Simulation summary

CdPtRhZn (Pmmm), constrained to the RhPtZnIn lattice; DFT (PBEsol) (remark: doubtful); mean Fermi velocity 5.536 10⁵ m/s
Ir4P4STe3 (R3); PET-OMat-S (machine-learned potential); formation energy -0.52 eV/atom
Mg2S3Zn (P-3m1), constrained to the Mg2ZnSe3 lattice; TM; calculated band gap 1.62 eV
BaCaH2N2 (I41md); DFT (PBEsol) (remark: doubtful); hole mass (harmonic mean over directions) 0.860 m_e
PtS7SeSn3 (R3m); r2SCAN meta-GGA (remark: without LO-TO splitting); highest zone-center phonon 335 cm-1
Hg2Zn3Se4Te (R3m), -0.5% biaxial strain in the (0001) plane; Stillinger-Weber (force field); volume 25.8 Å³/atom
AsPSc2Se8 (P1); HSE06+D3(BJ); calculated band gap 0.87 eV
RbTcF6 (Fm-3m), +3% biaxial strain in the (110) plane; r²SCAN+rVV10; volume 25.7 Å³/atom
Ta2Ti2W3 (R-3m); BEEF-vdW; volume 16.8 Å³/atom
CdHgSe7Zn5 (R3m); N12; calculated smallest direct gap 0.356 eV
Mg2HgZnS4 (R3m); PET-MAD-S 1.6+D3(BJ) (machine-learned potential); lowest optical phonon at the zone centre (negative if imaginary) 24.69 cm⁻¹
Y2ZnIn (P4/mmm), +2.4% uniaxial strain along [001]; r2SCAN meta-GGA; volume 24.6 Å³/atom
PbSr4Te5 (I4/m); DSH; calculated band gap 2.57 eV
BeCd3SeTe3 (Pmm2); PBEsol+D3; electron effective mass 0.09 m_e
Ba2O6RuSr (I4/m); SevenNet-l3i5 (machine-learned potential) (remark: not the ground state); lowest optical phonon at the zone centre (negative if imaginary) 23.65 cm⁻¹
MnSbTi (P4/nmm); HSE06 hybrid DFT; formation energy 0.16 eV/atom